Calculated properties

| compound | case | method | result |
|---|---|---|---|
| gaseous Sn(OEt)2 | - | PBE0-D3(BJ) | minimum Sn-O distance from the central atom to a ligand 1.966 Å; longest tin-oxygen distance from centre to ligand 1.987 Å; q(Sn) of the central atom, IAO 0.95 e; q_Bader(Sn), central atom 1.30 e |
| gaseous Sn(OMe)4⁻ | doublet, anion of: tetramethoxotin | ωB97X-D3(BJ) | shortest Sn–O bond length (central atom to ligand) 2.012 Å; maximum Sn–O distance (central atom to ligand) 2.088 Å; smallest oxygen–tin–oxygen angle 92 deg; largest angle subtended at Sn by two O atoms 172 deg |
| gaseous [Sn(OiPr)2]2 | - | PBE0-D3(BJ) | minimum Sn-O distance from the central atom to a ligand 1.993 Å; longest tin-oxygen distance from centre to ligand 2.182 Å; q(Sn) of the central atom, IAO 0.92 e; q_Bader(Sn), central atom 1.37 e; spacing between the two central atoms 3.524 Å |
| gaseous Sn(OH)(dmap) | name: (1-dimethylamino-2-propoxo)(hydroxo)tin | ωB97X-D3(BJ) | shortest Sn–O bond length (central atom to ligand) 2.013 Å; maximum Sn–O distance (central atom to ligand) 2.024 Å; Sn–N separation 2.375 Å; smallest ∠(N–Sn–O) 76 deg; θ_max(N–Sn–O) 84 deg; O–Sn–O angle 97 deg |